DFT results

tetragonal TlAgCd₂Se₄ (I4̄2m, tetragonal) was studied in HSE06, where its calculated VBM–CBM gap equals 0.68 eV.
hexagonal RbAuTe (P6₃/mmc, hexagonal) was studied in r2SCAN, where its calculated VBM–CBM gap equals 0.00 eV.
rhombohedral ZnBeS₂ (R3m, rhombohedral) was studied in HSE06, where its calculated VBM–CBM gap equals 3.78 eV.
Within LDA, monoclinic TlP₆Br (Pc, monoclinic) is found to have a calculated VBM–CBM gap of 0.48 eV.
cubic IrSbTe (P2₁3, cubic) was studied in HSE06, where its calculated VBM–CBM gap equals 1.22 eV.
Within HSE06, Rb2PtO2 (Immm) is found to have a calculated VBM–CBM gap of 3.16 eV.
rhombohedral ordered Na₁.₆Li₀.₄O (R3̄m, rhombohedral) was studied in HSE06, where its calculated VBM–CBM gap equals 3.76 eV.
Within HSE06, tetragonal BaCaIrH₅ (P4/nmm, tetragonal) is found to have a calculated VBM–CBM gap of 1.00 eV.
trigonal Na₂TeO₃ (P3̄, trigonal) was studied in HSE06, where its calculated VBM–CBM gap equals 4.47 eV.
Within r2SCAN, trigonal KMnCrSe₂ (P3m1, trigonal) is found to have a calculated VBM–CBM gap of 0.05 eV.
orthorhombic AuInSe₂ (Pccm, orthorhombic) (start: r²SCAN) was studied in GW (G0W0@r²SCAN), where its calculated VBM–CBM gap equals 2.14 eV.
Within evGW0, trigonal CaZn₂As₂ (P3̄m1, trigonal) is found to have a calculated VBM–CBM gap of 1.42 eV.